{"compound": "bare monoclinic HfO2(-111)", "system": "surface Hf atom (bonded to 6 O, and to O of the adsorbate; 0.9 Å below the adsorbate-free surface's top heavy atom; one of 3 alike) beside intact adsorbed Mo(CO)6, coverage 0.76 per nm²", "method": "r2SCAN ΔSCF on r2SCAN+rVV10 geometries", "remark": "its lab check passed, but had no case like this; less sure for a transition metal in a compound", "EB(Hf 4f7/2) − EB(substrate Hf 4f7/2) [eV]": 0.06, "Hf 4f7/2 XPS shift due to initial-state effects, measured from the substrate's own peak [eV]": 0.03, "core-hole screening contribution to the Hf 4f7/2 BE shift relative to the substrate signal [eV]": 0.03}